DFT results

compound	symmetry	functional	DOS within ~0.4 eV of EF [states/eV per atom]
Y3In4	R-3	MS-B86bl	0.635
TaIrAl	P-62m	v2-sregTM	0.423